crystal & space group & system & theory & result \\
\hline
CaMg2AsSb & P3m1 & (11-20) surface, 6.7 Å film & HSEsol & computed smallest direct gap 1.453 eV \\
WMoSeTe3 & Pmm2 & neutral Te-on-W antisite defect (next to 6 Te), 24-atom cell & HSE & computed gap between filled and empty levels 0.000 eV \\